rev-vdW-DF2 run on a 6-atom Sb cluster on bare wurtzite ZnO(10-10), unreacted with the surface (remark: the same calculation in r2SCAN+rVV10 missed its lab check; a larger cell may hold a lower, longer shape; the flat form isn't level) finished: flat-lying to heaped or upright conversion energy = 0.04 eV